Simulation summary

| crystal | symmetry | case | functional | remark | result |
|---|---|---|---|---|---|
| MoReS3Se | P3m1 | -2% biaxial strain in the (0001) plane | optB88-vdW | - | mean density of states in a window of roughly ±0.2 eV centred on EF 0.305 states/eV per atom |
| Se4SnTa | P-3m1, #164 | - | DFT-PBE | - | mean density of states in a window of roughly ±0.2 eV centred on EF 0.341 states/eV per atom |
| MoN3TiV | P3m1, #156 | at 2 GPa | DFT-PBEsol | - | mean density of states in a window of roughly ±0.2 eV centred on EF 0.499 states/eV per atom |
| CGe3Si2 | P3m1, #156 | -1% biaxial strain in the (0001) plane | DFT-PBE | - | mean density of states in a window of roughly ±0.2 eV centred on EF 0.090 states/eV per atom |
| epsilon-Cu3Sn | Pmmn, #59 | +1.2% biaxial strain in the (001) plane | PBE+D3(BJ) | - | mean density of states in a window of roughly ±0.2 eV centred on EF 0.265 states/eV per atom |
| In2NP | P-6m2, #187 | - | DFT (LDA) | doubtful | mean density of states in a window of roughly ±0.2 eV centred on EF 0.175 states/eV per atom |
| LiRu2W | Fm-3m, #225 | - | PBE+SOC | - | mean density of states in a window of roughly ±0.2 eV centred on EF 0.735 states/eV per atom; mean carrier speed at the Fermi energy 3.797 10⁵ m/s |
| BaYAs | I4/mmm | -2% biaxial strain in the (110) plane | DFT-PBE | - | mean density of states in a window of roughly ±0.2 eV centred on EF 1.008 states/eV per atom; energy relative to the unstrained structure 9.187 meV per atom; direction-averaged in-plane stress σip (positive for tension) -2.642 GPa |